Calculated properties

## SbP2 in C2/m
r²SCAN+rVV10 results
unscreened plasma frequency: 2.23 eV
√⟨v_F²⟩: 6.47 ×10⁵ m/s
λ × ρ0: 68.7 ×10⁻¹⁶ Ω m²
minimum plasma energy ħω_p: 1.50 eV
highest plasma frequency ωp in any direction: 2.63 eV
ρλ product along the best axis: 52.7 ×10⁻¹⁶ Ω m²